crystal, system, theory, remark, result
amorphous In-Ga-Zn oxide (In:Ga:Zn = 5:1:6), "O atom (bonded to 1 In and 3 Zn; to 2 In and 2 Zn without the defect; 2.88 Å from the defect) at an O vacancy holding one H (charge -1; as H on metal; the missing O was bonded to 4 Zn; nearest metals Zn at 1.8 Å, Zn at 1.9 Å, Zn at 2.1 Å, Zn at 2.1 Å and Ga at 3.5 Å)", HSE06 on r²SCAN geometries, "such values missed their lab check; a learned potential made the glass; it may ionize in a larger cell; metals trap two of the electrons, and in HSE06 such forms are almost never as stable as charge +1", quadrupole coupling C_Q of ¹⁷O 3.33 MHz
amorphous In-Ga oxide (In:Ga = 3:1), "O atom (bonded to 4 In at 2.14 to 2.24 Å), defect-free, quenched sample 7", HSE06 on r²SCAN geometries, "such values missed their lab check; a learned potential made the glass; the sign means little, as η is near 1", quadrupole coupling C_Q of ¹⁷O -2.02 MHz
a-InGaO (In:Ga = 1:5), "O atom (bonded to 1 In and 2 Ga; 2.38 Å from the defect) at an O vacancy holding one H (charge -1; as H on metal; the missing O was bonded to 3 Ga; nearest metals Ga at 1.6 Å, Ga at 1.8 Å, Ga at 2.5 Å, Ga at 3.4 Å and Ga at 3.6 Å)", LAK on r²SCAN geometries, "such values missed their lab check; a learned potential made the glass; metals trap two of the electrons, and in HSE06 such forms are almost never as stable as charge +1; the sign means little, as η is near 1", quadrupole coupling C_Q of ¹⁷O 4.36 MHz
amorphous Ga2O3, "O atom (bonded to 3 Ga; 3.17 Å from the defect) at interstitial H (charge +1; as a hydroxyl; nearest metals Ga at 2.4 Å, Ga at 2.4 Å, Ga at 2.8 Å, Ga at 3.0 Å and Ga at 3.3 Å)", DFT (r2SCAN), such values missed their lab check; a learned potential made the glass, quadrupole coupling C_Q of ¹⁷O 4.34 MHz; field-gradient asymmetry η 0.17
a-InGaO (In:Ga = 2:1), "O atom (bonded to 2 In and 2 Ga; 3.77 Å from the defect) at an O vacancy holding one H (charge +1; as H on metal; the missing O was bonded to 1 In and 2 Ga; nearest metals Ga at 1.8 Å, Ga at 2.0 Å, In at 2.6 Å, In at 3.3 Å and In at 3.3 Å)", HSE06 on r²SCAN geometries, such values missed their lab check; a learned potential made the glass, quadrupole coupling C_Q of ¹⁷O -2.95 MHz
a-InZnO (In:Zn = 1:5), "O atom (bonded to 4 Zn at 1.89 to 2.02 Å), defect-free, quenched sample 3", HSE06 on r²SCAN geometries, such values missed their lab check; a learned potential made the glass, quadrupole coupling C_Q of ¹⁷O 1.49 MHz
amorphous In-Ga-Zn oxide (In:Ga:Zn = 3:2:1), "O atom (bonded to 2 Ga and 1 Zn; 3.59 Å from the defect) at an O vacancy (charge 0; the missing O was bonded to 2 In, 1 Ga and 1 Zn; nearest metals In at 1.7 Å, Ga at 1.8 Å, Zn at 2.2 Å, In at 2.4 Å and In at 3.4 Å)", LAK on r²SCAN geometries, such values missed their lab check; a learned potential made the glass, quadrupole coupling C_Q of ¹⁷O 5.17 MHz
amorphous Ga-Zn oxide (Ga:Zn = 1:2), "O atom (bonded to 1 Ga and 3 Zn at 1.89 to 2.29 Å), defect-free, quenched sample 4", HSE06 on r²SCAN geometries, such values missed their lab check; a learned potential made the glass, quadrupole coupling C_Q of ¹⁷O 2.96 MHz
amorphous In-Zn oxide (In:Zn = 5:1), "O atom (bonded to 3 In and 1 Zn; 2.25 Å from the defect) at an O vacancy holding two H (charge 0; as two H on metals; the missing O was bonded to 2 In and 1 Zn; nearest metals Zn at 1.9 Å, In at 2.2 Å, In at 2.4 Å, Zn at 3.2 Å and In at 3.4 Å)", DFT (r2SCAN), such values missed their lab check; a learned potential made the glass; the structure isn't a minimum in HSE06, quadrupole coupling C_Q of ¹⁷O 4.42 MHz; field-gradient asymmetry η 0.53
amorphous In-Zn oxide (In:Zn = 1:1), "O atom (bonded to 3 In and 1 Zn; 3.48 Å from the defect) at interstitial H (charge -1; as a hydroxyl; nearest metals In at 2.5 Å, In at 2.5 Å, In at 2.7 Å, Zn at 2.8 Å and In at 2.9 Å)", LAK on r²SCAN geometries, "such values missed their lab check; a learned potential made the glass; it may ionize in a larger cell; metals trap two of the electrons, and in HSE06 such forms are almost never as stable as charge +1", quadrupole coupling C_Q of ¹⁷O -1.86 MHz
a-InGaZnO4 obtained at a quenching rate of 270 K ps⁻¹, "O atom (of a hydroxyl; neighbours Zn at 2.04 Å (which has 4 O), In at 2.15 Å (5 O), In at 2.28 Å (4 O); H at 1.005 Å; 1.01 Å from the defect) at interstitial H (charge -1; as a hydroxyl; nearest metals In at 2.4 Å, In at 2.6 Å, Zn at 2.6 Å, Zn at 2.8 Å and Ga at 2.9 Å)", HSE06 on r²SCAN geometries, "such values missed their lab check; a learned potential made the glass; it may ionize in a larger cell; metals trap two of the electrons, and in HSE06 such forms are almost never as stable as charge +1; includes a lasting rearrangement of the glass; the sign means little, as η is near 1", quadrupole coupling C_Q of ¹⁷O 3.92 MHz; field-gradient asymmetry η 0.96
a-InZnO (In:Zn = 1:2), "O atom (bonded to 1 In and 3 Zn at 1.96 to 2.16 Å), defect-free, quenched sample 4", DFT (r2SCAN), such values missed their lab check; a learned potential made the glass, quadrupole coupling C_Q of ¹⁷O -1.68 MHz; field-gradient asymmetry η 0.50
a-GaZnO (Ga:Zn = 1:5), "O atom (bonded to 4 Zn; 3.44 Å from the defect) at interstitial H (charge -1; as H on metal; nearest metals Zn at 1.6 Å, Zn at 1.7 Å, Ga at 3.3 Å, Zn at 3.4 Å and Zn at 3.5 Å)", DFT (r2SCAN), such values missed their lab check; a learned potential made the glass; usually not the lowest form at this charge; includes a lasting rearrangement of the glass, quadrupole coupling C_Q of ¹⁷O 1.33 MHz; field-gradient asymmetry η 0.66
a-GaZnO (Ga:Zn = 1:1), "O atom (bonded to 2 Ga and 1 Zn; 3.78 Å from the defect) at interstitial H (charge +1; as a hydroxyl; nearest metals Zn at 2.3 Å, Zn at 2.4 Å, Zn at 2.4 Å, Zn at 2.6 Å and Ga at 3.6 Å)", LAK on r²SCAN geometries, such values missed their lab check; a learned potential made the glass, quadrupole coupling C_Q of ¹⁷O -5.31 MHz
a-GaZnO (Ga:Zn = 5:1), "O atom (bonded to 2 Ga and 2 Zn; 3.22 Å from the defect) at an O vacancy (charge +2; the missing O was bonded to 3 Ga; nearest metals Ga at 1.6 Å, Ga at 2.2 Å, Ga at 2.6 Å, Ga at 3.3 Å and Ga at 3.4 Å)", HSE06 on r²SCAN geometries, such values missed their lab check; a learned potential made the glass; includes a lasting rearrangement of the glass, quadrupole coupling C_Q of ¹⁷O 2.66 MHz
amorphous oxide with a metal composition of In:Ga:Zn = 2:3:1, "O atom (bonded to 1 In and 2 Ga at 1.87 to 2.26 Å), defect-free, quenched sample 3", HSE06 on r²SCAN geometries, "such values missed their lab check; a learned potential made the glass; the sign means little, as η is near 1", quadrupole coupling C_Q of ¹⁷O -3.24 MHz